{"compound": "Bi2Se3", "system": "chlorine-for-selenium substitution (6-fold site) in a sheet, +1% in-plane biaxial strain, 8.33% Cl doping", "method": "DFT (PBE)", "height between the outermost atoms [Å]": 6.957, "mean distance from the doped site to its 6 nearest neighbours [Å]": 3.162, "change in area per atom [%]": 0.000}
{"compound": "SiTe2", "system": "indium-for-silicon substitution in a sheet, with 8.33% indium", "method": "DFT (PBE)", "height between the outermost atoms [Å]": 3.400, "mean distance from the doped site to its 6 nearest neighbours [Å]": 2.941, "change in area per atom [%]": 1.038}
{"compound": "MoSTe", "system": "Sb substituting for Te in a sheet, 25% Sb", "method": "DFT (PBE)", "height between the outermost atoms [Å]": 3.397, "mean distance from the doped site to its 3 nearest neighbours [Å]": 2.799, "change in area per atom [%]": 1.446}
{"compound": "NbSe2", "system": "neutral Se vacancy in a sheet, 36-atom cell", "method": "DFT (PBE)", "height between the outermost atoms [Å]": 3.692, "mean outward shift of the defect site's first shell of neighbours [Å]": 0.442, "largest shift of a host atom [Å]": 0.472}